First-principles data

[DFT-PBE] Ge5SiN8 (F-43m), +1% uniaxial strain along [001]: effective mass of electrons = 0.39 m0
[HSE06@PBE] elpasolite Cs2KInF6 (Fm-3m): computed min. direct gap = 7.704 eV
[PBE+D3(BJ)] hexagonal TaSe2 (P6_3/mmc, no. 194), lattice parameters set to TaS2 values: N(E) within ~0.2 eV of E_F = 0.642 states/eV per atom
[DFT (r2SCAN)] tetragonal PbMgCa2Ge2 (P-4m2, no. 115): computed band gap = 0.00 eV
[DFT (r2SCAN)] hexagonal CdNiCs6O2 (P-6m2, no. 187): largest local spin magnetic moment μ_spin = 1.022 μB
[rSCAN] cubic VNaKF6 (F-43m, no. 216), (001) biaxial strain, ε = +1% (remark: doubtful: the run may have ended in a false, metastable or unconverged electronic or spin state): N(E) within ~0.2 eV of E_F = 0.826 states/eV per atom, degree of spin polarisation around E_F = 100 %, largest local spin magnetic moment μ_spin = 0.993 μB
[RPBE] Sb (Im-3m): N(E) within ~0.2 eV of E_F = 0.648 states/eV per atom, mean Fermi speed = 13.85 10⁵ m/s, E − E(R-3m) = 267.3 meV/atom
[PET-OMAD-S (machine-learned potential)] rhombohedral In2PSb (R3m, no. 160): min. optical phonon freq. at Γ (imag. as negative) = 39.95 cm⁻¹